formula; system; theory; remark; ⁶⁷Zn quadrupole coupling constant (C_Q) [MHz]; quadrupolar asymmetry
low-density amorphous InGaZnO4 (5.53 g/cm³); "Zn atom (neighbours O at 1.90, 1.94 and 2.23 Å; H at 1.60 Å; nearest metal Zn at 2.84 Å; 1.6 Å from the defect) at interstitial H (charge -1; as H on metal; nearest metals Zn at 1.6 Å, Zn at 2.0 Å, Zn at 2.6 Å, Ga at 3.1 Å and Ga at 3.2 Å)"; HSE06 on r2SCAN geometries; "such values missed their lab check; a learned potential made the glass; usually not the lowest form at this charge"; 38.5; 0.48